According to r2SCAN+rVV10, a gain peak (mostly the umbrella of CH3 bonded to C) in the infrared difference spectrum (after less before, reacting groups only, field normal to the surface, 20 cm-1 line width) of the step O-SiMe3* + SiH2(NEt2)2 → O-SiH2(NEt2)* + SiMe3(NEt2) (earlier: SiMe3(NMe2) binds at O-H and loses NMe2 as HNMe2) on (101)-oriented alpha-cristobalite SiO2 with 4.9 Q3 Si-OH surface sites per nm² (cell covering 1.6 square nanometres) (remark: such values missed their lab check in r2SCAN+rVV10; the product may have lower forms) has a harmonic wavenumber of 1400 cm-1.